| Formula | Space group | Theory | Remark | Result | experiment |
|---|---|---|---|---|---|
| Ag2SiP2 | I-42d | r2SCAN+rVV10 | - | calculated lowest direct bandgap 0.29 eV | - |
| CsUO3Cl | P21/m | HSE06 | - | calculated lowest direct bandgap 3.83 eV | - |
| Ag3TeI | Pmm2 | PBE | - | formation energy -0.07 eV per atom | - |
| Hf6IrAl2 | P-62m | r2SCAN | - | calculated E_g 0.00 eV | - |
| Rh2O3 | R-3c | r2SCAN | - | rigidity modulus 112 GPa; Young's modulus 293 GPa | - |
| TiMnCo3Sn | P3m1 | r2SCAN | - | magnetization M 1.00 μB/atom | - |
| SrAl4 | I4/mmm | r2SCAN | - | formation energy -0.26 eV per atom | - |
| CoCuBe2 | Fm-3m | r2SCAN | - | calculated density 6.45 g/cm³; energy above the lowest-energy combination of other phases 29 meV/atom; atomization energy per atom 4.23 eV per atom; total density of states (TDOS) at E_F 0.23 per eV per atom | - |
| cubic SrZrO3 | Pm-3m | r2SCAN+rVV10 | - | formation energy -3.60 eV per atom | SrZrO3 (Pnma): formation enthalpy = -1767.3 kJ/mol, or -3.6634 eV/atom (298 K) |
| Sc2Ge2O7 | Fd-3m | r2SCAN | - | electron DOS mass 7.07 m_e; electron effective mass in the lightest direction 2.39 m_e; m*_e along the heaviest axis 2.39 m_e; CB to CB+1 separation ΔE at the CBM k-point 0.14 eV; hole DOS mass 10.66 m_e; m_h* along the lightest direction 2.32 m_e | - |
| CsPO2S | P-1 | r2SCAN+rVV10 | with a line 96% as strong at 260 cm⁻¹ | dominant Raman peak position (120–400 cm⁻¹ window) 188 cm⁻¹ | - |
| Mg3In2N4 | P-3m1 | r2SCAN | - | static relative permittivity 21.5 | - |